| Crystal | Case | Theory | Remark | Energy change on moving the solute from its most stable bulk Cu site to the most stable segregation site (negative if bound) [eV] |
|---|---|---|---|---|
| fcc Cu Σ9 (221)[1$\bar{1}$0] symmetrical tilt grain boundary containing B | 1.3 solute atoms per nm² | r²SCAN | this method missed its lab check | -1.36 |